DFT results

rev-vdW-DF2 gives Ti2CdH2 in I4/mmm a formation energy per atom of -0.29 eV atom⁻¹.